First-principles data

Calculations on Ag3InF6 in P21/c with DFT (r2SCAN) yield an electric field gradient V$_{zz}$ at In of 1.81 ×10²¹ V/m², an In-site field-gradient asymmetry parameter of 0.18, a size of the In NMR quadrupolar coupling C$_{Q}$ of 33.8 MHz and a highest-frequency In NQR line of 5.62 MHz.
With hybrid DFT (HSE06), we obtain for hexagonal Rb$_{3}$ScSi$_{2}$O$_{7}$ in P6$_{3}$/mmc a calculated bandgap energy of 5.5 eV.
Calculations on monoclinic C$_{13}$H$_{9}$BF$_{2}$N$_{2}$O in Cc with r2SCAN+rVV10 yield an average QTAIM atomic volume of C of 10.5 Å3, an average QTAIM atomic volume of H of 6.0 Å3, an average QTAIM atomic volume of B of 1.2 Å3, an average QTAIM atomic volume of O of 15.6 Å3, an average QTAIM atomic volume of N of 11.7 Å3 and an average QTAIM atomic volume of F of 16.5 Å3.
With DFT (r2SCAN), we obtain for monoclinic Zn$_{2}$InGa$_{6}$ in C2/m a width of the hyperbolic frequency range of 0.00 eV and a mean interband ε″ (800–2500 nm) of 88.